[DFT-HSE06] argutite (germanium dioxide), Ga dopant on a Ge site neighboring a N dopant on an O site (remark: Ga_Ge–N_O(+3) has rearranged away from the named sites): (−/3+) charge transition level above the VBM = 1.14 eV, (−/3+) charge transition level below the CBM = 2.60 eV
[r2SCAN with HSE06 band edges] lithium calcium germanate [I-42m], Li-on-Ca antisite (remark: further charges may be stable): (−/0) charge transition level above the VBM = 1.39 eV, (−/0) charge transition level below the CBM = 4.78 eV
[DD-RSH-CAM] zirconia [Pca21], Be dopant on a Zr site: (2−/0) charge transition level above the VBM = 2.20 eV, (2−/0) charge transition level below the CBM = 4.25 eV
[DFT-HSE06] K2NiF4-type strontium orthotitanate, Pr dopant on a Sr site (remark: 4f levels left out): (0/+) charge transition level above the VBM = 3.52 eV, (0/+) charge transition level below the CBM = 0.00 eV